Calculated properties

[r2SCAN meta-GGA] MoSi2-type Ti2Pd (space group I4/mmm), (110) surface: surface formation energy = 2.12 J/m^2
[r2SCAN meta-GGA] ordered Ta0.5Nb0.5O2(0 1 1) (space group P2_1) (remark: may be polar): surface formation energy = 1.26 J/m^2
[r2SCAN+rVV10] LiSnS2(10-14) (space group R-3m): surface formation energy = 0.31 J/m^2
[r2SCAN+rVV10] Fe3Ir8(1 1 2) (space group C2/m): surface formation energy = 2.96 J/m^2
[r2SCAN meta-GGA] In3AlN4 (space group I-42m), (111) surface (remark: may be polar): surface formation energy = 2.13 J/m^2
[r2SCAN meta-GGA] Ti3MoGa2(10-12) (space group P-3m1): surface formation energy = 2.20 J/m^2
[r2SCAN meta-GGA] cubic spinel zinc orthogermanate(1 1 0) (space group Fd-3m): surface formation energy = 1.21 J/m^2
[r2SCAN meta-GGA] Mn4Co5Ga(10-14) (space group R-3m): surface formation energy = 2.46 J/m^2
[r2SCAN+rVV10] t-sodium tetrathiophosphate(1 1 0): surface formation energy = 0.45 J/m^2
[r2SCAN meta-GGA] KScSiO4(10-10) (space group P31c) (remark: may be polar): surface formation energy = 1.47 J/m^2
[r2SCAN meta-GGA] Nb2Mn3Ni (space group P63/mmc), (10-11) surface: surface formation energy = 2.34 J/m^2
[r2SCAN meta-GGA] Hf5Si3(0001) (space group P6_3/mcm), alternative slab cut: surface formation energy = 2.05 J/m^2